ωB97M-V//ωB97X-D3(BJ) predicts that Ru(CO)₂(PF₃)⁻ formation through loss of neutral CO in DEA to gaseous Ru(CO)₃(PF₃) (remark: not checked against measurements) has a thermochemical threshold energy at 0 K of -0.22 eV.

B2GP-PLYP-D3(BJ)//ωB97X-D3(BJ) predicts that the gas-phase dissociative electron attachment e⁻ + CuCl(NMe3) → CuCl⁻ + NMe3 (remark: not checked against measurements) has a thermochemical threshold energy at 0 K of 0.70 eV.

B2GP-PLYP-D3(BJ)//ωB97X-D3(BJ) predicts that the gas-phase dissociative electron attachment e⁻ + Rh(PMe3) → Rh⁻ + PMe3 (remark: not checked against measurements; an atom's spin-orbit lowering may be too small) has a thermochemical threshold energy at 0 K of 1.46 eV.

B2GP-PLYP-D3(BJ)//ωB97X-D3(BJ) gives ZrCl₄⁻ formation through loss of neutral AsH₃ in DEA to gaseous ZrCl₄(AsH₃) (remark: not checked against measurements) a thermochemical threshold energy at 0 K of -1.09 eV.

B2GP-PLYP-D3(BJ)//ωB97X-D3(BJ) gives the gas-phase dissociative ionization e⁻ + AlMe3(CO) → AlMe2(CO)⁺ + CH3 + 2 e⁻ (remark: not checked against measurements) a thermochemical threshold energy at 0 K of 9.14 eV.

r2SCAN-D4//ωB97X-D3(BJ) predicts that the dissociative attachment process e + PHBr → H + PBr⁻ in the gas phase (remark: not checked against measurements) has a thermochemical threshold energy at 0 K of 1.81 eV.

PBE0-D3(BJ)//ωB97X-D3(BJ) predicts that the gas-phase dissociative ionization e⁻ + PdMe2 → PdMe + CH3⁺ + 2 e⁻ (remark: not checked against measurements) has a thermochemical threshold energy at 0 K of 12.08 eV.

B2GP-PLYP-D3(BJ)//ωB97X-D3(BJ) gives the electron-induced dipolar dissociation of gaseous ZrCl(OH)₂ into Cl⁻ and Zr(OH)₂⁺ (remark: not checked against measurements) a thermochemical threshold energy at 0 K of 8.10 eV.